First-principles data

Compound; Theory; Remark; Atomic exchange rate per path, adatom with surface atom, at 250 °C [s⁻¹]; Atomic exchange rate per path, adatom with surface atom, at 400 °C [s⁻¹]
one adsorbed Mo atom on a (110)-oriented Cu substrate compressed by 1.5% along both in-plane directions; transition-state theory on RPBE with r2SCAN+rVV10's prefactor; "not checked against measurements; the adatom is metastable, as it's lower once it enters or rearranges the surface; functionals disagree on its spin; the prefactor is assumed, and may be tenfold off; only a scale, as the barrier is under 3 kT"; 1.2e+11; 2.2e+11